How well do first-principles methods describe Ba7Ga4As9 (Pmmn)?

Density. Calculations give 5.42 g/cm³ with r2SCAN+rVV10. In the lab it is 5.4 g/cm³ (orthorhombic, single crystal, calculated from X-ray cell).